Computed values

Task: estimate the HSE06@PBE result for the (110) surface of antifluorite Li2S (Fm-3m) (22.1 Å film).
Answer: calculated smallest direct gap 4.426 eV

Q: What does HSE06 hybrid DFT give for the (100) surface of MgCd4O5 (I-4) (15.7 Å film)?
A: The calculated smallest direct gap is 0.870 eV.